Simulation summary

With r²SCAN, we obtain for the (110) surface of Sr2PdGe3 in Fmmm a work function of 3.40 eV.

With r²SCAN, we obtain for the orthorhombic Y5Co2Te2(001) surface in Cmcm a surface energy of 0.54 J/m2.

With r²SCAN, we obtain for EuTiAs2 in R-3m (remark: the magnetic order is undecided) a largest atomic moment of 6.68 μB, a magnetisation of 0.00 T, a size of the spin polarisation at Fermi level of 0.00 % and a lead of parallel spins over the best other order of -2 meV per magnetic atom.

With r²SCAN, we obtain for the rhombohedral Ho2AuZn16(10-11) surface in R3m a surface energy of 1.25 J/m2.

With HSE06, we obtain for scheelite-type CaZnF4 a theoretical least direct gap of 7.84 eV.

Calculations on the tetragonal TiZn8Si7Sb16(121) surface in I-4 with r²SCAN (remark: may be polar) yield a surface energy of 0.71 J/m2.

With r²SCAN, we obtain for orthorhombic NaLi6Au5 in Immm a volume of 15.7 Å³/atom.

Calculations on tetragonal Pt5ZnP in P4/mmm with r²SCAN yield a volume of 15.0 Å³/atom.